Calculated properties

According to LDA, tetragonal LiAg2SbS4 (I-4) has a frequency of the lowest Γ-point optical mode (negative values denote imaginary frequencies) of 12.13 cm-1.
According to HSE06, rhombohedral Ba2Li3Ge (R-3m) (remark: doubtful: it relaxed to a cell whose proportions differ from the given one's by over 8%) has a frequency of the lowest Γ-point optical mode (negative values denote imaginary frequencies) of -80.45 cm-1.
At the PET-OMat-S (machine-learned potential) level, rhombohedral Ir2NiAu2 (R-3m) (fixed Ir2Cu2Ni cell) shows a frequency of the lowest Γ-point optical mode (negative values denote imaginary frequencies) of 70.11 cm-1.
According to PBEsol, Ag3Y6Al2In (Immm) has a frequency of the lowest Γ-point optical mode (negative values denote imaginary frequencies) of 23.24 cm-1.
According to PBEsol, Mo2Cr3Fe (R-3m) (-3% uniaxial strain along [11-20]) has a frequency of the lowest Γ-point optical mode (negative values denote imaginary frequencies) of 139.3 cm-1.
At the HSE06 level, tetragonal Zr2TaIn (P4/mmm) shows a frequency of the lowest Γ-point optical mode (negative values denote imaginary frequencies) of 112.2 cm-1.
At the HISS level, rhombohedral Ba2LaRuO6 (R-3) ((0001) in-plane biaxial strain of +1.5%) (remark: not the ground state) shows a frequency of the lowest Γ-point optical mode (negative values denote imaginary frequencies) of 72.65 cm-1.
At the PBEsol level, β-MoSi2 ((10-10) in-plane biaxial strain of -1.2%) shows a frequency of the lowest Γ-point optical mode (negative values denote imaginary frequencies) of 194.9 cm-1.
At the PET-MAD-S 1.6 (machine-learned potential) level, rhombohedral RbAuH2 (R-3m) (remark: doubtful: it relaxed to a cell whose proportions differ from the given one's by over 8%) shows a frequency of the lowest Γ-point optical mode (negative values denote imaginary frequencies) of 60.38 cm-1.
At the HSE06 level, tetragonal YCuMnGe2 (I-4m2) (under uniaxial strain of +1.5% in the [110] direction, other dimensions fixed) shows a frequency of the lowest Γ-point optical mode (negative values denote imaginary frequencies) of 85.06 cm-1.
At the HSEsol level, tetragonal IrRh2Pt (I-4m2) shows a frequency of the lowest Γ-point optical mode (negative values denote imaginary frequencies) of 148.0 cm-1.
According to r2SCAN, MgY2GeO6 (R-3) has a frequency of the lowest Γ-point optical mode (negative values denote imaginary frequencies) of 65.02 cm-1.